Simulation summary

MgCaGe$_3$O$_8$ in R$\bar{3}$m (no spin) was studied in r2SCAN meta-GGA, where its density equals 4.17 g/cm^3 and its energy of cohesion equals 5.16 eV atom⁻¹.
Within r2SCAN+U, V$_2$Al$_4$O$_9$ (01$\bar{1}$2) in P$\bar{3}$c1 is found to have an E$_{ads}$ (CO, metal/metalloid ion site) of -0.96 eV.
Within HSE06 hybrid DFT, Na2MoO4 in Fd-3m is found to have a calculated VBM–CBM gap of 5.97 eV. As measured, it has an optical gap of 4.57 eV (absorption edge from [F(R)hv]^2 plot, UV-Vis diffuse reflectance).
Sn$_2$Cu$_4$Sr (100) in I4/mcm was studied in RPBE, where its E$_{ad}$ of O using RPBE equals 0.058 eV, its E$_{ads}$ of OOH (RPBE) equals 2.50 eV and its RPBE adsorption energy difference ΔE_O − ΔE_OOH equals -2.44 eV.
Within r2SCAN+D4, Tb$_2$SBr$_2$ in R$\bar{3}$m is found to have an E$_{exf}$ of 10.7 meV/Å² and an exfoliation energy excluding the vdW contribution of 2.53 meV/Å².
The (110) surface of HfAl2Ge in I4/mmm was studied in r2SCAN meta-GGA, where its E$_{vac}$ − E$_F$ equals 4.10 eV.
Nb$_2$TiC$_2$ in C2/c was studied in r2SCAN meta-GGA, where its shear modulus equals 100 GPa and its elastic modulus equals 258 GPa.
CuPdV$_3$ in P4/nmm was studied in r2SCAN meta-GGA, where its enthalpy of formation equals -0.13 eV atom⁻¹.
The (02-21) surface of Ta6MnAl6 in R-3m was studied in r2SCAN meta-GGA, where its surface energy per unit area equals 2.22 J/m^2.
Within r2SCAN+U, CuSr$_2$F$_6$ in Cmce is found to have an enthalpy of formation of -3.47 eV atom⁻¹.
GaZr$_3$N (010) in Cmcm was studied in r2SCAN meta-GGA, where its surface energy per unit area equals 2.18 J/m^2.
Ni2PdP in Cmcm was studied in r2SCAN meta-GGA, where its density equals 8.94 g/cm^3, its decomposition energy ΔE$_d$ (compound minus competing phases) equals -25 meV atom⁻¹, its energy of cohesion equals 4.68 eV atom⁻¹ and its DOS(E$_F$) equals 0.41 per eV per atom.